| Crystal | Space group | Case | Functional | Result |
|---|---|---|---|---|
| 2H-stannic sulfide | No. 164 | +1.6% biaxial strain in (0001), no Poisson relaxation | PBE+D3(BJ) | strain energy 5.294 meV per atom; average in-plane normal stress (+ tensile, − compressive) 2.362 GPa |
| LiNbO2 | P63/mmc | +0.5% biaxial strain in the (11-20) plane | HSE06@PBE | calculated minimum vertical band gap 2.369 eV |